Calculated properties

According to hybrid DFT (HSE06), Au3NbS2Se2 (space group Cmm2) has a theoretical direct band gap of 2.062 eV.
According to hybrid DFT (HSE06), trigonal NaCaYF$_6$ (space group P3) has a theoretical direct band gap of 9.814 eV.
At the hybrid DFT (HSE06) level, Mg2CuAlS4 (space group I-42m) shows a theoretical direct band gap of 3.516 eV and a m$_h$* (harmonic average over directions) of 1.408 m0.
At the hybrid DFT (HSE06) level, orthorhombic AgC$_2$N$_3$ (space group Pnma) ((100) in-plane biaxial strain of +1.2%) shows a theoretical direct band gap of 5.064 eV.